Simulation summary

Au5Cu, (010) film, about 8 Å thick ({11-20} on the underlying hexagonal axes), with Li for the outermost Au by DFT-PBEsol → density of states within about 0.2 eV of the Fermi level 0.364 states/eV per atom
Pt6Ni5Al in C2/m, #12, (100)-oriented surface, 6.5 Å thick by BEEF-vdW → density of states within about 0.2 eV of the Fermi level 1.271 states/eV per atom, spin polarisation near the Fermi level -60.27 %, largest spin moment on one atom 0.799 μB
Au4Ag5 in I4/mmm, (100) surface, 8.6 Å film by DFT-r2SCAN → density of states within about 0.2 eV of the Fermi level 0.282 states/eV per atom
Ca3InGa in Cmcm, #63, (001)-oriented surface, 10.5 Å thick by vdW-DF-cx → density of states within about 0.2 eV of the Fermi level 0.626 states/eV per atom
CoPtPdNi in I-4m2, #119, (100)-oriented surface, 7.5 Å thick by DFT-PBEsol → density of states within about 0.2 eV of the Fermi level 1.482 states/eV per atom, spin polarisation near the Fermi level -65.88 %, largest spin moment on one atom 2.097 μB
CaAlF6 in Fm-3m, #225, (001)-oriented surface, 8.1 Å thick by DFT-r2SCAN → density of states within about 0.2 eV of the Fermi level 1.704 states/eV per atom
YNiGe3 in Cmmm, #65, (100)-oriented surface, 4.0 Å thick by DFT-HSE06 (remark: doubtful) → density of states within about 0.2 eV of the Fermi level 0.439 states/eV per atom
Co3PdNi2 in P4/mmm, (110) surface, 7.1 Å film by DFT-r2SCAN → density of states within about 0.2 eV of the Fermi level 0.905 states/eV per atom, spin polarisation near the Fermi level -67.60 %, largest spin moment on one atom 2.191 μB
TiNbSi4 in C2/m, #12, (001)-oriented surface, 14.3 Å thick by DFT (LDA) → density of states within about 0.2 eV of the Fermi level 0.467 states/eV per atom
MgYAl in P6_3/mmc, #194, (10-10)-oriented surface, 13.1 Å thick by r2SCAN+SOC → density of states within about 0.2 eV of the Fermi level 0.766 states/eV per atom
Pd2NiGe4 in R-3m, #166, (11-20)-oriented surface, 3.9 Å thick by DFT-r2SCAN → density of states within about 0.2 eV of the Fermi level 0.396 states/eV per atom
ScVB4 in P6/mmm, #191, (11-20)-oriented surface, 9.1 Å thick by HSE12 → density of states within about 0.2 eV of the Fermi level 0.162 states/eV per atom